{"compound": "Na2NbSbO6", "space_group": "R3, no. 146", "method": "DFT (LDA)", "remark": "doubtful", "hole effective mass (harmonic mean over directions) [m_e]": 2.674}
{"compound": "Ge3Si7", "space_group": "Cm, no. 8", "system": "In replacing Ge (In_Ge) (site 2 of 3), 11.1% In doping", "method": "DFT-PBE", "lattice parameter along the a axis [angstrom]": 13.14, "b [angstrom]": 3.910, "c-axis lattice parameter [angstrom]": 9.700, "average distance from the dopant site to its 4 nearest neighbors [angstrom]": 2.583, "per-atom volume change ΔV/V_0 [%]": 1.431}
{"compound": "CuGaI4", "space_group": "C2/m, no. 12", "system": "2D sheet, thickness 1 layer", "method": "PBE+D3(BJ)", "cleaving energy [J m⁻²]": 0.26}
{"compound": "Mg2CdO3", "space_group": "P-3m1, no. 164", "method": "PBE0", "computed electronic band gap [eV]": 4.13}
{"compound": "HfSnSe4", "space_group": "P2/m", "system": "sheet, 1 layer", "method": "PBE+D3(BJ)", "enthalpy of formation [eV/atom]": -0.70}
{"compound": "MoCrSi2", "space_group": "P2_1, no. 4", "method": "DFT (r2SCAN)", "enthalpy of formation [eV/atom]": -0.17}
{"compound": "LiCo3Fe3SiGe3", "space_group": "R3m, no. 160", "method": "PET-OMat-S (machine-learned potential)", "enthalpy of formation [eV/atom]": -0.23}
{"compound": "BiSbBr6", "space_group": "R3, no. 146", "system": "2D sheet, 2 ML", "method": "optB88-vdW", "VBM depth below vacuum [eV]": 7.19}
{"compound": "Sn2GeSi (11-20) surface", "space_group": "R3m, no. 160", "system": "film thickness: 8.6 Å, termination: H", "method": "optB88-vdW", "remark": "doubtful: it includes the strain energy of another functional's geometry", "surface formation energy with respect to the bulk and H2 molecules [J m⁻²]": 0.522}
{"compound": "bcc iron (001) surface", "space_group": "Im-3m, no. 229", "system": "film thickness 12.6 Å", "method": "PET-OMat-S (machine-learned potential)", "surface energy [J m⁻²]": 2.67, "measured": "Fe (δ, Im-3m): mean surface energy = 2.08 J/m² (polycrystal)"}
{"compound": "TiPtSi (010) surface", "space_group": "Pnma, no. 62", "system": "film thickness 7.6 Å", "method": "optB88-vdW", "WF [eV]": 4.56}
{"compound": "AlGaN2", "space_group": "P3m1", "method": "GW (G₀W₀@PBE)", "computed electronic band gap [eV]": 4.31}